We ran GGA-PBEsol on the (210) facet of InSb2Se [P4/mmm, #123] and found that its E_vac − EF is 4.33 eV.